{"formula": "reaction Ru(chd)(CO)3* → Ru(CO)3* + chd* on Ru(0001) precovered with 7.5 H per nm²", "case": "1.59 nm² cell, chd: 1,3-cyclohexadiene", "xc": "RPBE//rev-vdW-DF2", "remark": "DFT didn't follow the whole path", "energy barrier for the surface reaction from the adsorbed initial state [eV]": 1.79, "transition-state energy relative to the gas-phase reactant [eV]": 0.89}
{"formula": "the reaction MoO(C6H6)* → Mo(C6H6)* + O* on Mo(111)", "xc": "r²SCAN+rVV10//rev-vdW-DF2", "remark": "the same calculation in rev-vdW-DF2 missed its lab check", "energy barrier for the surface reaction from the adsorbed initial state [eV]": 0.81}